Simulation summary

Within HISS, ZnLiRbS2 (C2/c) (+4.5% (100) biaxial strain, out-of-plane dimension fixed) is found to have a computed band gap of 3.85 eV.
Within r2SCAN+D3(BJ), orthorhombic SnCd2O4 is found to have a computed band gap of 1.13 eV.
SiSO (I2_12_12_1) was studied in mTASK, where its computed band gap equals 5.52 eV.
MgRb4P2 (R-3m) was studied in DFT-HSE06, where its computed band gap equals 0.98 eV.
Within HISS+SOC, TiW3N4 (Pm) is found to have a computed band gap of 0.00 eV.
Within evGW@r2SCAN, Cd3Mg3Se2Te4 (P3m1) is found to have a computed band gap of 2.26 eV.
GdKTe2 (R-3m) (+1.6% strain along the [0001] axis, no transverse cell relaxation) was studied in r2SCAN0, where its computed band gap equals 2.52 eV.
Au4CuIn (C2/m) (on the lattice of Au4AgIn) was studied in SOGGA, where its computed band gap equals 0.00 eV.